Simulation summary

Q: What does HSE06 give for a Ga-for-Si substitution (Ga_Si) in α-quartz silicon(IV) oxide (P3_221) (charge +1, spin 1, about C1 symmetry, nucleus: O with 1 Si at 1.69 Å and 1 Ga at 1.93 Å, with the most spin, mean of 2 alike) (remark: HSE06, which gave the structure, may spread the hole too far)?
A: The site-projected net spin of p character (PAW sphere) is 0.642 electrons.